Ga–O bond cleavage in Ga(OH)$_2$(H$_2$O)-OGa(OH)$_2$(H$_2$O) (a cluster model of Ga$_2$O$_3$) by HBr in aqueous solution, pathway with the new ligand coordinating to the metal first, 3 additional explicit waters, preformed etchant complex at 1 mol/L by ωB97M-V/C-PCM//B3LYP-D4 (remark: this method missed its lab check; in ωB97M-V/SMD it lies below a neighboring minimum, so is no barrier from that side; includes the metal's uptake of water; the metal may hold too few waters; forms with a further bridge, which can be much lower, were left out) → free energy of the Ga–Br bond-forming transition state TS1 relative to the isolated reactants at 25 °C -29.8 kJ mol⁻¹
HF$_2$⁻-induced rupture of the Si–H bond of Si(OH)F$_2$-H in aqueous media, explicit solvation by 3 further H2O, 1 mol dm⁻³ etchant, by an associative mechanism by ωB97M-V/C-PCM//B3LYP-D4 (remark: this method missed its lab check; in ωB97M-V/SMD it lies below a neighboring minimum, so is no barrier from that side) → free energy of the Si–F bond-forming transition state TS1 relative to the isolated reactants at 25 °C 15.3 kJ mol⁻¹
aqueous oxidation of the Si-Si bond of SiH(OH)-SiH2 in the ring SiH(OH)(SiH2)3 (a cluster model of amorphous silicon) by peracetic acid, multistep oxidation in 1 M etchant with 3 extra explicit solvent waters by ωB97M-V/C-PCM//B3LYP-D4 (remark: this method missed its lab check; in ωB97M-V/SMD it lies below a neighboring minimum, so is no barrier from that side) → free energy of TS1 (Si–O formation with H transfer) relative to the isolated reactants at 25 °C 66.3 kJ mol⁻¹
acid hydrolysis of the Si–N bond in the silicon nitride cluster model SiH(OH)$_2$-NHSiH$_3$ by H$_3$O⁺ in aqueous solution, explicit solvation by 3 further H2O, 1 mol dm⁻³ etchant, by an associative mechanism by r2SCAN-D4/SMD//B3LYP-D4 (remark: this method missed its lab check; the vibrations don't confirm a saddle) → free energy of the Si–O bond-forming transition state TS1 relative to the isolated reactants at 25 °C 39.4 kJ mol⁻¹
the aqueous cleavage of the Ge-Si bond of GeH3-SiH3 (a cluster model of SiGe) by F⁻, 3 further explicit waters, etchant at 1 mol/L, direct path with no adduct by r2SCAN-D4/SMD//B3LYP-D4 (remark: this method missed its lab check; no saddle was found, so a constrained structure stands in for it; in ωB97M-V/SMD it lies below a neighboring minimum, so is no barrier from that side) → ΔG‡ of the first step (concerted Ge–F formation and Ge–Si cleavage) measured from the separated reactants at 25 °C 157.3 kJ mol⁻¹, Gibbs energy of the Ge–O bond-forming transition state (TS2) at 25 °C measured from the reactants at infinite separation 162.3 kJ mol⁻¹
the aqueous cleavage of the Ga-O bond of Ga(OH)2(H2O)-OZn(OH)(H2O)2 (a cluster model of an oxide of In, Ga, Zn or Sn, such as IGZO or ITO) by oxalic acid, 3 further explicit waters, etchant at 1 mol/L, a path on which the metal first binds the new group by r2SCAN-D4/SMD//B3LYP-D4 (remark: this method missed its lab check; the vibrations don't confirm a saddle; includes the metal's uptake of water; the metal may hold too few waters; forms with a further bridge, which can be much lower, were left out) → free energy of the Ga–O bond-forming transition state TS1 relative to the isolated reactants at 25 °C -26.0 kJ mol⁻¹
the aqueous oxidation of the Si-Si bond of Si(OH)3-SiH2OH (a cluster model of silicon) by HO2⁻, 3 further explicit waters, etchant at 1 mol/L, multistep oxidation by PBE0-D3(BJ)/SMD//B3LYP-D4 (remark: this method missed its lab check; no saddle was found, so a constrained structure stands in for it) → free energy of the Si–O bond-forming transition state TS1 relative to the isolated reactants at 25 °C 7.3 kJ mol⁻¹
cleavage of the Si–O bond in the Ga silicate model cluster Si(OH)$_3$-OGa(OH)$_2$(H$_2$O) by aqueous HF$_2$⁻, explicit solvation by 3 further H2O, 1 mol dm⁻³ etchant, by an associative mechanism by r2SCAN-D4/SMD//B3LYP-D4 (remark: this method missed its lab check; in ωB97M-V/SMD it lies below a neighboring minimum, so is no barrier from that side; includes the metal's uptake of water; the metal may hold too few waters; forms with a further bridge, which can be much lower, were left out) → free energy of the Si–F bond-forming transition state TS1 relative to the isolated reactants at 25 °C 11.5 kJ mol⁻¹
Si(OH)$_3$-OH(aq) hydrolysis via Si–O scission, in neat water with 3 additional explicit waters, associative route by DLPNO-CCSD(T)/CBS//B3LYP-D4 plus ωB97M-V/SMD solvation (remark: this method missed its lab check; in ωB97M-V/SMD it lies below a neighboring minimum, so is no barrier from that side) → free energy of the Si–O bond-forming transition state TS1 relative to the isolated reactants at 25 °C 58.9 kJ mol⁻¹, ΔG‡ of TS2 (2 H transfers) measured from the separated reactants at 25 °C 101.0 kJ mol⁻¹, Gibbs free energy of TS3 (2 H transfers) relative to the separated reactants at 25 °C 101.2 kJ mol⁻¹
aqueous-phase HF attack on a Ge(GeH$_3$)$_2$F–H cluster representing germanium with cleavage of the Ge–H bond, explicit solvation by 3 further H2O, 1 mol dm⁻³ etchant, by an associative mechanism by ωB97M-V/SMD//B3LYP-D4 (remark: this method missed its lab check; in ωB97M-V/SMD it lies below a neighboring minimum, so is no barrier from that side) → Gibbs activation energy ΔG‡ of TS1 measured from the separate reactants (2 H transfers with formation of the Ge-F bond, 25 °C) 44.0 kJ mol⁻¹
the aqueous oxidation of the Si-Si bond of Si(SiH3)3-SiH3 (a cluster model of silicon) by HO2⁻, 3 further explicit waters, etchant at 1 mol/L, multistep oxidation by LC-ωPBE-D3(BJ)/SMD//B3LYP-D4 (remark: this method missed its lab check) → free energy of the Si–O bond-forming transition state TS1 relative to the isolated reactants at 25 °C 39.3 kJ mol⁻¹, Gibbs free energy change from the isolated reactants to the first intermediate, in which the bond remains intact, at 25 °C 26.5 kJ mol⁻¹, Gibbs free energy ΔG at 25 °C of the second transition state, in which the Si–Si bond breaks, referenced to infinitely separated reactants 62.3 kJ mol⁻¹, G$_{IM2}$ − ΣG(isolated reactants) at 25 °C (bond-cleaved intermediate with the vacated site unoccupied) 36.4 kJ mol⁻¹, Gibbs energy of the third transition state relative to the separated reactants (Si-O forms, O-O breaks and H transfer, 25 °C) 70.7 kJ/mol, G(product complex) − G(separated reactants) at 25 °C -460.4 kJ mol⁻¹
Ge-H oxidation of the Ge model cluster GeH(GeH$_3$)(OH)-H by HO$_2$⁻(aq), multistep oxidation in 1 M etchant with 3 extra explicit solvent waters by ωB97M-V/SMD//B3LYP-D4 (remark: this method missed its lab check; no saddle was found, so a constrained structure stands in for it) → free energy of the Ge–O bond-forming transition state TS1 relative to the isolated reactants at 25 °C 23.4 kJ mol⁻¹
aqueous Si–H oxidation of Si(OH)F$_2$-H with HO$_2$⁻ as the oxidizing agent, multistep oxidation in 1 M etchant with 3 extra explicit solvent waters by LC-ωPBE-D3(BJ)/SMD//B3LYP-D4 (remark: this method missed its lab check; the vibrations don't confirm a saddle) → free energy of the Si–O bond-forming transition state TS1 relative to the isolated reactants at 25 °C 26.8 kJ mol⁻¹
the aqueous cleavage of the Si-C bond of Si(OH)3-CH2OH (a cluster model of a low-k film, as made or after a plasma) by water, 3 further explicit waters, in pure water, associative path by r2SCAN-D4/SMD//B3LYP-D4 (remark: this method missed its lab check; in ωB97M-V/SMD it lies below a neighboring minimum, so is no barrier from that side) → Gibbs activation energy ΔG‡ of TS1 measured from the separate reactants (2 H transfers with formation of the Si-O bond, 25 °C) 64.3 kJ mol⁻¹
Si-N bond-breaking reaction in wet etching of silicon nitride (modeled as a SiF$_3$-N(SiH$_3$)$_2$ cluster) by aqueous HF$_2$⁻ with NH$_4$⁺, microsolvated by 3 additional H2O, c(preassociated etchant) = 1 mol/L, associative path by ωB97M-V/SMD//B3LYP-D4 (remark: this method missed its lab check; in ωB97M-V/SMD it lies below a neighboring minimum, so is no barrier from that side) → free energy of the Si–F bond-forming transition state TS1 relative to the isolated reactants at 25 °C 28.1 kJ mol⁻¹
the aqueous cleavage of the Si-O bond of SiF3-OSiF3 (a cluster model of SiO2) by OH⁻, 3 further explicit waters, etchant at 1 mol/L, associative path by r2SCAN-D4/SMD//B3LYP-D4 (remark: this method missed its lab check; no saddle was found, so a constrained structure stands in for it; in ωB97M-V/SMD it lies below a neighboring minimum, so is no barrier from that side) → free energy of the Si–O bond-forming transition state TS1 relative to the isolated reactants at 25 °C 28.4 kJ mol⁻¹
Ge–Si bond cleavage in GeH(SiH$_3$)F-SiH$_3$ (a cluster model of SiGe) by HF in aqueous solution, explicit solvation by 3 further H2O, 1 mol dm⁻³ etchant, by an associative mechanism by PBE0-D3(BJ)/SMD//B3LYP-D4 (remark: this method missed its lab check; in ωB97M-V/SMD it lies below a neighboring minimum, so is no barrier from that side) → Gibbs activation energy ΔG‡ of TS1 measured from the separate reactants (2 H transfers with formation of the Ge-F bond, 25 °C) 36.1 kJ mol⁻¹
the aqueous oxidation of the Si-H bond of Si(GeH3)2(SiH3)-H (a cluster model of SiGe) by H2O2, 3 further explicit waters, etchant at 1 mol/L, multistep oxidation by LC-ωPBE-D3(BJ)/SMD//B3LYP-D4 (remark: this method missed its lab check; in ωB97M-V/SMD it lies below a neighboring minimum, so is no barrier from that side) → Gibbs activation energy ΔG‡ of TS1 measured from the separate reactants (2 H transfers with formation of the Si-O bond, 25 °C) 108.6 kJ mol⁻¹
Si–H bond oxidation in SiF$_3$-H by aqueous H$_2$O$_2$, multistep oxidation in 1 M etchant with 3 extra explicit solvent waters by ωB97M-V/SMD//B3LYP-D4 (remark: this method missed its lab check; no saddle was found, so a constrained structure stands in for it; in ωB97M-V/SMD it lies below a neighboring minimum, so is no barrier from that side) → free energy of TS1 (Si–O formation with H transfer) relative to the isolated reactants at 25 °C 24.8 kJ mol⁻¹
aqueous Si-N bond scission in Si(NHSiH$_3$)$_3$-NH$_2$ (a cluster representing silicon nitride) by H$_3$PO$_4$ in the presence of H$_3$O⁺, microsolvated by 3 additional H2O, c(preassociated etchant) = 1 mol/L, associative path by PBE0-D3(BJ)/SMD//B3LYP-D4 (remark: this method missed its lab check; in ωB97M-V/SMD it lies below a neighboring minimum, so is no barrier from that side) → free energy of the Si–O bond-forming transition state TS1 relative to the isolated reactants at 25 °C -14.0 kJ mol⁻¹
the aqueous cleavage of the Si-Si bond of SiH2(OH)-Si(SiH3)2GeH3 (a cluster model of SiGe) by HF2⁻, 3 further explicit waters, etchant at 1 mol/L, associative path by ωB97M-V/C-PCM//B3LYP-D4 (remark: this method missed its lab check; no saddle was found, so a constrained structure stands in for it) → Gibbs activation energy ΔG‡ of TS1 measured from the separate reactants (2 H transfers with formation of the Si-O bond, 25 °C) 83.6 kJ mol⁻¹
aqueous cleavage of the Si-O bond of Si(OH)3-OAl(OH)3⁻ (a cluster model of a silicate of Al) by acid hydrolysis with H3O⁺, explicit solvation by 3 further H2O, 1 mol dm⁻³ etchant, by an associative mechanism by PBE0-D3(BJ)/SMD//B3LYP-D4 (remark: this method missed its lab check; in ωB97M-V/SMD it lies below a neighboring minimum, so is no barrier from that side; includes the metal's uptake of water; the metal may hold too few waters; forms with a further bridge, which can be much lower, were left out) → free energy of TS1 (Si–O formation with H transfer) relative to the isolated reactants at 25 °C 41.6 kJ mol⁻¹, free energy of the third transition state (Si-O bond breaking with hydrogen transfer) with respect to the isolated reactants at 25 °C 42.9 kJ mol⁻¹
aqueous reaction Si(CH$_3$)(OH)$_2$-OSi(OH)$_3$ + H2O (Si–O cleavage, low-k organosilicate cluster model), in neat water with 3 additional explicit waters, associative route by PBE0-D3(BJ)/SMD//B3LYP-D4 (remark: this method missed its lab check; in ωB97M-V/SMD it lies below a neighboring minimum, so is no barrier from that side) → Gibbs activation energy ΔG‡ of TS1 measured from the separate reactants (2 H transfers with formation of the Si-O bond, 25 °C) 90.7 kJ mol⁻¹, Gibbs free energy of TS2 (Si–O bond cleavage with H transfer) relative to the separated reactants at 25 °C 97.1 kJ mol⁻¹
HF-assisted hydrolysis of the Si-Br bond of Si(SiH$_3$)$_3$-Br (cluster model of halogen-etched Si) in water, explicit solvation by 3 further H2O, 1 mol dm⁻³ etchant, by an associative mechanism by PBE0-D3(BJ)/SMD//B3LYP-D4 (remark: this method missed its lab check; no saddle was found, so a constrained structure stands in for it) → free energy of the Si–O bond-forming transition state TS1 relative to the isolated reactants at 25 °C 43.4 kJ mol⁻¹
Si-Si bond breaking in Si(OSiH$_3$)$_2$(SiH$_3$)-SiH$_3$ (cluster model of Si with a native oxide overlayer, etchant: OH⁻, solvent: water), explicit solvation by 3 further H2O, 1 mol dm⁻³ etchant, by an associative mechanism by ωB97M-V/SMD//B3LYP-D4 (remark: this method missed its lab check; in ωB97M-V/SMD it lies below a neighboring minimum, so is no barrier from that side) → free energy of TS1 (Si–O formation with H transfer) relative to the isolated reactants at 25 °C 34.5 kJ mol⁻¹
the aqueous cleavage of the Si-Ge bond of SiH2F-GeH3 (a cluster model of SiGe) by water, 3 further explicit waters, in pure water, associative path by ωB97M-V/C-PCM//B3LYP-D4 (remark: this method missed its lab check; in ωB97M-V/SMD it lies below a neighboring minimum, so is no barrier from that side) → Gibbs activation energy ΔG‡ of TS1 measured from the separate reactants (2 H transfers with formation of the Si-O bond, 25 °C) 77.6 kJ mol⁻¹
reaction SiH(OSiH$_3$)$_2$-SiH$_3$ + OH⁻ (Si-Si cleavage, aqueous, Si native oxide cluster model), explicit solvation by 3 further H2O, 1 mol dm⁻³ etchant, by an associative mechanism by ωB97M-V/C-PCM//B3LYP-D4 (remark: this method missed its lab check; in ωB97M-V/SMD it lies below a neighboring minimum, so is no barrier from that side) → free energy of TS1 (Si–O formation with H transfer) relative to the isolated reactants at 25 °C 34.1 kJ mol⁻¹, Gibbs energy ΔG of transition state 3 (hydrogen transfer step) with respect to infinitely separated reactants at 25 °C -25.9 kJ mol⁻¹
oxidation by aqueous H$_2$O$_2$ of the Si–Si bond in silicon modeled as a Si(OH)$_3$–SiH$_3$ cluster, multistep oxidation in 1 M etchant with 4 extra explicit solvent waters by ωB97M-V/C-PCM//B3LYP-D4 (remark: this method missed its lab check; in ωB97M-V/SMD it lies below a neighboring minimum, so is no barrier from that side) → free energy of TS1 (Si–O formation with H transfer) relative to the isolated reactants at 25 °C 72.1 kJ mol⁻¹
Si-Si oxidation in Si(SiH$_3$)F$_2$-SiH$_3$ (Si cluster model) by aqueous H$_2$O$_2$ + HCl, microsolvated by 3 additional waters, 1 M etchant with its components preassociated, oxidation via a stepwise route by ωB97M-V/SMD//B3LYP-D4 (remark: this method missed its lab check; in ωB97M-V/SMD it lies below a neighboring minimum, so is no barrier from that side) → free energy of TS1 (Si–O formation with H transfer) relative to the isolated reactants at 25 °C 50.0 kJ mol⁻¹
F⁻ attack on a SiH(GeH$_3$)F-GeH$_3$ cluster representing SiGe with Si–Ge bond rupture in aqueous medium, explicit solvation by 3 further H2O, 1 mol dm⁻³ etchant, by an associative mechanism by r2SCAN-D4/SMD//B3LYP-D4 (remark: this method missed its lab check; no saddle was found, so a constrained structure stands in for it; in ωB97M-V/SMD it lies below a neighboring minimum, so is no barrier from that side) → free energy of the Si–F bond-forming transition state TS1 relative to the isolated reactants at 25 °C 30.3 kJ mol⁻¹
aqueous cleavage of the Si-O bond of SiF2-O in the ring SiF2O(SiH2O)4 (a cluster model of SiO2) by OH⁻, explicit solvation by 3 further H2O, 1 mol dm⁻³ etchant, by an associative mechanism by ωB97M-V/SMD//B3LYP-D4 (remark: this method missed its lab check; no saddle was found, so a constrained structure stands in for it) → free energy of TS1 (Si–O formation with H transfer) relative to the isolated reactants at 25 °C 36.0 kJ mol⁻¹
aqueous oxidation of the Si-Si bond of Si(OSiH3)3-SiH3 (a cluster model of silicon under its native oxide) by HO2⁻, multistep oxidation in 1 M etchant with 3 extra explicit solvent waters by PBE0-D3(BJ)/SMD//B3LYP-D4 (remark: this method missed its lab check; no saddle was found, so a constrained structure stands in for it) → free energy of the Si–O bond-forming transition state TS1 relative to the isolated reactants at 25 °C 40.1 kJ mol⁻¹